CaInBr3, slab cut parallel to the (010) plane, approx. thickness 14 Å, Ag instead of the outermost In
functional: PBEsol
electron affinity: 3.23 eV

trigonal Zr6NO [P-31c], P_O, substitution level 1/4
functional: LDA
density of states within about 0.4 eV of the Fermi level: 0.732 states/eV per atom